Simulation summary

crystal & case & functional & remark & result \\
\hline
glassy InGaZnO$_{4}$ & Ga atom (bonded to 4 O; 2.77 Å from the defect) at an O vacancy holding one H (charge +1; as H on metal; the missing O was bonded to 1 In, 2 Ga and 1 Zn; nearest metals Ga at 1.9 Å, Zn at 2.1 Å, In at 2.3 Å, Ga at 2.5 Å and Ga at 2.9 Å) & LAK on r2SCAN geometries & such values missed their lab check; a learned potential made the glass & ⁷¹Ga C_Q 14.5 MHz \\
bare Ru(0001) surface & F atom (in C2H6FSi; bonded to Si, and to Ru of the surface) of reacted SiMe3F (split into C2H6FSi (on Ru) and CH3 (on Ru)), surface coverage 0.99 nm⁻² & RPBE ΔSCF on r2SCAN+rVV10 geometries & not checked against measurements; other products may be lower & core-level F 1s binding-energy shift (relative to F bonded to Si in gaseous SiMe3F, after adding the adsorbate-free surface's work function) -1.77 eV \\
clean Si(001)-(2×1) surface, ε$_{xx}$ = ε$_{yy}$ = +1.5% & neutral Ge atom on Si's site, 2.44 nm² surface cell & r2SCAN+rVV10 & this method missed its lab check & segregation energy to the first (top) atomic layer from the 9th (negative = energetically favored) -0.32 eV; energy change on moving the atom from the ninth to the second layer -0.01 eV; segregation energy from the ninth to the third atomic layer (between the dimer rows), negative if favourable -0.05 eV; layer-9-to-layer-3 segregation energy, beneath-dimer-row position, negative values favour segregation 0.04 eV; segregation energy from layer 9 to layer 4 (between dimer rows), negative if favorable -0.04 eV; segregation energy from the ninth to the fourth atomic layer (under a dimer row), negative if favourable 0.02 eV \\
[AuI$_{2}$]- (solvent: water) & singlet with a linear ligand arrangement & B3LYP-D4/C-PCM with 12 explicit outer waters & - & d$_{avg}$(Au–I) 2.628 Å; count of donated hydrogen bonds to outer-sphere water 0.00; number of H-bonds accepted from outer-shell waters 6 \\